Simulation summary

bare α-quartz SiO2(0001), closed by siloxane bridges, one impact of a neutral 25 eV Ar atom, incident along the normal, aimed at a point 0.1 Å from the highest Si atom, on a line that passes 1.57 Å from O at the top and 1.51 Å from O 0.1 Å below the top, slab at 0 K, at the moment of the greatest force on the projectile by PBEsol on r2SCAN geometries (remark: not checked against measurements; one trajectory, not a mean) → relative potential energy (reference: substrate at rest, projectile far from the surface) 15.17 eV